DFT results

We ran r2SCAN+rVV10 on a Cl atom (bonded to Mo, and to Ir of the surface; Cl-Mo 2.64 Å, Cl-surface Ir 2.43 Å) of intact adsorbed MoOCl4 on Ir(111), with a quarter layer of O in fcc hollows (2×2) (coverage 0.98 per nm²) (remark: at best metastable, as a reacted form is lower) and found that its height z (z = 0 at the top heavy atom of the adsorbate-free surface) is 1.2 Å.
When an O atom (bonded to C; O-C 1.14 Å; one of 2 alike) of intact adsorbed dicobalt hexacarbonyl tert-butylacetylene on clean (0001) surface of β-Si3N4 (θ = 0.67 nm⁻²) is calculated with r2SCAN+rVV10 (remark: the surface is metastable, as it has a lower form; partly dissociated, with a bond stretched by over 18%; at best metastable, as a reacted form is lower; a bond of the surface opens), the height z (z = 0 at the top heavy atom of the adsorbate-free surface) is 3.6 Å.
When a Cl atom (bonded to Si, and to Hf of the surface; Cl-Si 2.30 Å, Cl-surface Hf 2.69 Å) of intact adsorbed SiMeCl3 on hydroxyl-covered monoclinic HfO2(-111) with OH densities of 2.3 nm⁻² (terminal) and 2.3 nm⁻² (bridging) (θ = 0.76 nm⁻²) is calculated with r2SCAN+rVV10 (remark: at best metastable, as a reacted form is lower), the height z (z = 0 at the top heavy atom of the adsorbate-free surface) is 0.8 Å.
When a C atom (bonded to 3 C) of intact adsorbed Pt(MeCp)Me3 on Ru(0001)-(2×2) with 0.25 ML of O in hcp sites (θ = 0.99 nm⁻²) is calculated with r2SCAN+rVV10 (remark: partly dissociated, with a bond stretched by over 18%), the height z (z = 0 at the top heavy atom of the adsorbate-free surface) is 2.1 Å.
We ran r2SCAN+rVV10 on an N atom (bonded to 2 C and Sn; N-C 1.44 Å, N-Sn 2.02 Å) of intact adsorbed Sn(NMe2)4 on clean TiN(100) (θ = 0.86 nm⁻²) (remark: at best metastable, as a reacted form is lower) and found that its height z (z = 0 at the top heavy atom of the adsorbate-free surface) is 5.7 Å.
We ran r2SCAN+rVV10 on a Mo atom (bonded to 2 O and 2 Cl, and to 2 O of the surface) of intact adsorbed MoO2Cl2 on hydroxyl-terminated hexagonal La2O3(0001) with a surface OH density of 10.0 nm⁻² (θ = 0.83 nm⁻²) (remark: one of several forms of this termination; the surface is metastable, as it has a lower form; partly dissociated, with a bond stretched by over 18%; a bond of the surface opens) and found that its height z (z = 0 at the top heavy atom of the adsorbate-free surface) is 0.9 Å.
When an O atom (in C12H9Co2O6; bonded to C; O-C 1.17 Å; one of 4 alike) of reacted dicobalt hexacarbonyl tert-butylacetylene (split into C12H9Co2O6 (on Pt) and H (on Pt)) on clean Pt(111) (θ = 0.94 nm⁻²) is calculated with r2SCAN+rVV10 (remark: other products may be lower), the height z (z = 0 at the top heavy atom of the adsorbate-free surface) is 2.9 Å.
We ran r2SCAN+rVV10 on a C atom (in C11H10Co2O5; bonded to O and Co, and to Cu of the surface; C-O 1.16 Å, C-Co 1.76 Å, C-surface Cu 2.19 Å; one of 2 alike) of the adsorbed product of the step CCTBA → CO* + C11H10Co2O5* (CCTBA dissociates at its Co-C bond) on clean Cu(111) (θ = 1.14 nm⁻²) (remark: the product may have lower forms) and found that its height z (z = 0 at the top heavy atom of the adsorbate-free surface) is 2.3 Å.
We ran r2SCAN+rVV10 on a Hf atom (bonded to 6 C and 2 Cl, and to 2 O of the surface) of intact adsorbed HfCp2Cl2 on ZrO2(-111) (monoclinic, hydroxylated, bridging OH at 4.5 nm⁻²) (θ = 0.75 nm⁻²) (remark: partly dissociated, with a bond stretched by over 18%; at best metastable, as a reacted form is lower; a bond of the surface opens) and found that its height z (z = 0 at the top heavy atom of the adsorbate-free surface) is 1.6 Å.
When a Cl atom (bonded to Ta; Cl-Ta 2.34 Å; one of 4 alike) of intact adsorbed TaCl5 on Si0.5Ge0.5(100)-(2×1) with the dangling bond of every dimer atom saturated by one H (θ = 0.82 nm⁻²) is calculated with r2SCAN+rVV10 (remark: one random arrangement of the alloy), the height z (z = 0 at the top heavy atom of the adsorbate-free surface) is 2.1 Å.
We ran r2SCAN+rVV10 on an F atom (bonded to C; F-C 1.36 Å; one of 3 alike) of intact adsorbed hexafluorobutadiene on clean AlN(10-10) (θ = 1.08 nm⁻²) (remark: at best metastable, as a reacted form is lower) and found that its height z (z = 0 at the top heavy atom of the adsorbate-free surface) is 2.0 Å.
We ran r2SCAN+rVV10 on an O atom (bonded to C, and to Ga of the surface; O-C 1.17 Å, O-surface Ga 2.17 Å) of intact adsorbed Mo(CO)6 on clean (010) surface of β-Ga2O3 (θ = 0.73 nm⁻²) (remark: the surface is metastable, as it has a lower form) and found that its height z (z = 0 at the top heavy atom of the adsorbate-free surface) is 1.6 Å.